First-principles data

DFT (r2SCAN) predicts that the (1 1 0) facet of monoclinic GaZnFe4 (C2/m) (10.5 Å film) has a surface energy γ of 2.37 J/m2.
DFT (r2SCAN) gives the (110) surface of Rh4Pt (I4/m) (8.5 Å film) a surface energy γ of 2.71 J/m2.
r²SCAN+rVV10 predicts that the (1 0 0) facet of orthorhombic Sn2SbSe4 (Fdd2) (3.5 Å film) (remark: doubtful: it includes the strain energy of another functional's geometry) has a surface energy γ of 0.37 J/m2.
DFT (LDA) predicts that the (0 1 0) facet of orthorhombic IrV5 (Cmmm) (18.7 Å film) (remark: doubtful: it includes the strain energy of another functional's geometry) has a surface energy γ of 3.66 J/m2.
HISS gives the (11-20) surface of Hf2ZrNbN4 (P-6m2) (6.2 Å film) (remark: doubtful: it includes the strain energy of another functional's geometry) a surface energy γ of 2.45 J/m2.
DFT-PBEsol predicts that the (11-20) facet of rhombohedral AgAu2RhMg4 (R-3m) (9.1 Å film) has a surface energy γ of 1.12 J/m2.
DFT (r2SCAN) gives the (0 0 1) facet of tetragonal Sn6Rh4La (I-42m) (9.6 Å film) a surface energy γ of 1.04 J/m2.
DFT (r2SCAN) gives the (110) surface of Nb3IrPt2 (P4/mmm) (6.0 Å film) a surface energy γ of 2.60 J/m2.
DFT (LDA) gives the (1 0 0) facet of WLi2O4-IV (9.8 Å film) (remark: doubtful: it includes the strain energy of another functional's geometry) a surface energy γ of 0.42 J/m2.
DFT-PBEsol gives the (11-20) facet of hexagonal GaAgV4C2 (P-6m2) (7.2 Å film) a surface energy γ of 2.94 J/m2.
DFT-PBEsol gives the (11-20) facet of trigonal Ni3Ru5 (P3m1) (6.6 Å film) a surface energy γ of 3.25 J/m2.
MACE-MPA-0 (machine-learned potential) gives the (100) surface of Y3Ni2Si2 (Immm) (10.0 Å film) a surface energy γ of 1.43 J/m2.
mBEEF predicts that the (100) surface of Cu8Ge (I4/mmm) (7.6 Å film) (remark: doubtful: it includes the strain energy of another functional's geometry) has a surface energy γ of 1.35 J/m2.
hybrid DFT (HSE06) predicts that the (1 1 0) facet of tetragonal InPdCa2 (P4/mmm) (5.0 Å film) (remark: doubtful: it includes the strain energy of another functional's geometry) has a surface energy γ of 0.59 J/m2.
hybrid DFT (HSE06) predicts that the (1 0 0) facet of tetragonal Ga3Rh (P42/mnm) (16.2 Å film) (remark: doubtful: it includes the strain energy of another functional's geometry) has a surface energy γ of 1.52 J/m2.
WC gives the (1 0 0) facet of monoclinic HfO2 (C2/m) (5.2 Å film) (remark: doubtful: it includes the strain energy of another functional's geometry) a surface energy γ of 1.05 J/m2.
hybrid DFT (HSE06) predicts that the (0 1 0) facet of orthorhombic Zn4Ca3 (Immm) (4.4 Å film) (remark: doubtful: it includes the strain energy of another functional's geometry) has a surface energy γ of 0.71 J/m2.
SevenNet-0 (machine-learned potential) gives the (1 0 1) facet of tetragonal SnSr4P (P4/mmm) (17.4 Å film) a surface energy γ of 0.27 J/m2.
HISS gives the (10-10) facet of hexagonal NiCa6As2 (P-62m) (20.4 Å film) (remark: doubtful: it includes the strain energy of another functional's geometry) a surface energy γ of 0.40 J/m2.
hybrid DFT (HSE06) gives the (0 0 1) facet of tetragonal NbHf2C3 (I4/mmm) (6.8 Å film) (remark: doubtful: it includes the strain energy of another functional's geometry) a surface energy γ of 1.85 J/m2.
DFT-PBEsol predicts that the (100) surface of ScPd7Ge2 (I4/mmm) (8.0 Å film) has a surface energy γ of 1.62 J/m2.
DFT (LDA) predicts that the (11-20) facet of trigonal AlGeP (P3m1) (3.9 Å film) (remark: doubtful: it includes the strain energy of another functional's geometry) has a surface energy γ of 0.94 J/m2.
hybrid DFT (HSE06) gives the (10-10) facet of trigonal MoWC (P-3m1) (10.5 Å film) (remark: doubtful: it includes the strain energy of another functional's geometry) a surface energy γ of 3.34 J/m2.
DFT (r2SCAN) predicts that the (1 0 0) facet of tetragonal CoAg2Ba2O2Se2 (I4/mmm) (8.1 Å film) (remark: doubtful: the cell isn't fully relaxed) has a surface energy γ of 0.87 J/m2.
DFT-PBEsol gives the (100) surface of CaMnRhP2 (I-4m2) (5.9 Å film) (remark: doubtful) a surface energy γ of 1.72 J/m2.
DFT-PBEsol predicts that the (1 0 0) facet of tetragonal MnSrSb2 (P4/nmm) (8.7 Å film) (remark: not the ground state) has a surface energy γ of 0.57 J/m2.
DFT (r2SCAN) predicts that the (110) surface of HfTaC2 (P4/nmm) (9.0 Å film) has a surface energy γ of 1.63 J/m2.
DFT (r2SCAN) gives the (0 1 0) facet of monoclinic CdPb3SSe3 (Cm) (4.2 Å film) a surface energy γ of 0.20 J/m2.
PET-OMat-S (machine-learned potential) gives the (0 1 0) facet of orthorhombic Cu6Pd5Pt (Cmmm) (18.9 Å film) a surface energy γ of 1.48 J/m2.
DFT (LDA) gives the (1 0 0) facet of tetragonal Zn3Se2Te (I-4m2) (6.1 Å film) (remark: doubtful: it includes the strain energy of another functional's geometry) a surface energy γ of 0.49 J/m2.
DFT-PBEsol predicts that the (0 1 0) facet of orthorhombic TiHf2N (Immm) (8.1 Å film) has a surface energy γ of 2.07 J/m2.
DFT (r2SCAN) predicts that the (10-10) facet of hexagonal SnTiZr (P-62m) (6.4 Å film) has a surface energy γ of 2.04 J/m2.